Computed values

Calculations on NbSi$_{3}$C$_{2}$Ge$_{2}$ [Cm, no. 8] with DFT-PBEsol yield a mean density of states in a window of roughly ±0.2 eV centred on E$_{F}$ of 0.193 states/eV per atom.